[GGA-PBE] titanium monosilicide (Cmmm, orthorhombic) (remark: doubtful: it includes the strain energy of another functional's geometry): enthalpy of formation = -0.52 eV per atom; vs observed: TiSi (Pnma): formation enthalpy = -39.2 kcal/mol (298 K)
[GGA-PBEsol] Bi4Sb2Te9, sheet: enthalpy of formation = -0.15 eV per atom
[WC] FeCo2Ni (I-4m2, tetragonal) (remark: doubtful: it includes the strain energy of another functional's geometry): enthalpy of formation = -0.03 eV per atom
[PET-OMat-S (machine-learned potential)] Mg4Cd2P2I5Cl (I4/mmm): enthalpy of formation = -0.67 eV per atom
[LDA] CsTlF3 (Fm-3m, cubic): enthalpy of formation = -2.40 eV per atom
[r²SCAN] Ti2TaNbRu4 (P4/mmm, tetragonal): enthalpy of formation = -0.58 eV per atom
[PET-OMat-S (machine-learned potential)] AgCuIn4 (Cmme, orthorhombic) (remark: doubtful: it relaxed to a cell whose proportions differ from the given one's by over 8%): enthalpy of formation = 0.00 eV per atom
[LDA] α-tin monoxide: enthalpy of formation = -1.51 eV per atom; vs observed: formation enthalpy = -280.7 kJ/mol (298 K)